First-principles data

amorphous InGaZnO₄ (a-InGaZnO₄), Zn atom (bonded to 4 O; 3.75 Å from the defect) at interstitial H (charge -1; as a hydroxyl; nearest metals Zn at 2.2 Å, Zn at 2.4 Å, In at 2.8 Å, Ga at 2.9 Å and Zn at 3.1 Å)
functional: DFT-r2SCAN
remark: not checked against measurements; a learned potential made the glass; metals trap two of the electrons, and in HSE06 such forms are almost never as stable as charge +1; includes a lasting rearrangement of the glass; without the cell's charged background, about 0.2 eV higher per unit of positive charge; with the core hole its sign may differ
Zn 1s binding energy shift in the initial-state approximation, relative to the Zn mean in the pristine film: -0.02 eV
initial-state contribution to the Zn 1s binding energy shift, referenced to the same atom with no defect present: 0.01 eV

amorphous indium gallium zinc oxide with an atomic ratio of In:Ga:Zn = 1:3:2, Zn atom (bonded to 4 O; to 5 O without the defect; 2.31 Å from the defect) at an O vacancy holding two H (charge +2; as one H on metal and a hydroxyl; the missing O was bonded to 1 In, 1 Ga and 2 Zn; nearest metals Ga at 1.7 Å, Zn at 2.1 Å, Zn at 2.3 Å, In at 2.8 Å and Ga at 3.5 Å)
functional: DFT-r2SCAN
remark: not checked against measurements; a learned potential made the glass; without the cell's charged background, about 0.2 eV higher per unit of positive charge; with the core hole its sign may differ
Zn 1s binding energy shift in the initial-state approximation, relative to the Zn mean in the pristine film: 0.50 eV
initial-state contribution to the Zn 1s binding energy shift, referenced to the same atom with no defect present: 0.59 eV

amorphous indium gallium zinc oxide with an atomic ratio of In:Ga:Zn = 5:1:6, Zn atom (bonded to 4 O and 1 H; to 5 O without the defect; 1.96 Å from the defect) at an O vacancy holding one H (charge +1; as H on metal; the missing O was bonded to 1 In, 1 Ga and 2 Zn; nearest metals Ga at 1.8 Å, Zn at 2.0 Å, In at 2.1 Å, Zn at 2.7 Å and Zn at 3.0 Å)
functional: DFT-r2SCAN
remark: not checked against measurements; a learned potential made the glass; without the cell's charged background, about 0.2 eV higher per unit of positive charge; with the core hole its sign may differ
Zn 1s binding energy shift in the initial-state approximation, relative to the Zn mean in the pristine film: 0.64 eV
initial-state contribution to the Zn 1s binding energy shift, referenced to the same atom with no defect present: 0.63 eV

amorphous indium gallium zinc oxide with an atomic ratio of In:Ga:Zn = 1:1:4, Zn atom (bonded to 4 O and 1 H; to 4 O without the defect; 1.98 Å from the defect) at interstitial H (charge -1; as H on metal; nearest metals Zn at 1.6 Å, Zn at 2.0 Å, Zn at 2.5 Å, Zn at 2.7 Å and Zn at 3.1 Å)
functional: DFT-r2SCAN
remark: not checked against measurements; a learned potential made the glass; usually not the lowest form at this charge; without the cell's charged background, about 0.2 eV higher per unit of positive charge; with the core hole its sign may differ
Zn 1s binding energy shift in the initial-state approximation, relative to the Zn mean in the pristine film: 0.04 eV
initial-state contribution to the Zn 1s binding energy shift, referenced to the same atom with no defect present: -0.18 eV